Simulation summary

copper dialuminide (I4/mcm, tetragonal), unsupported 0.75-nm-thick nanosheet with (101) faces, made, 12 atomic planes, both surfaces ending in Al 0.34 Å above the adjacent Cu plane as cut, ordered O overlayer adsorbed on the upper surface at a coverage of 4.3 atoms nm⁻²
functional: r²SCAN
remark: not checked against measurements
adsorption energy per O atom (against ½ O2, negative if bound, without zero-point energy): -4.07 eV

Nb (Im-3m), free-standing 0.7 nm thick (110) film, 3 atomic layers, with 6.4 O atoms/nm² adsorbed in an ordered layer on the top face
functional: RPBE on rescaled r²SCAN geometries
remark: not checked against measurements
adsorption energy per O atom (against ½ O2, negative if bound, without zero-point energy): -4.19 eV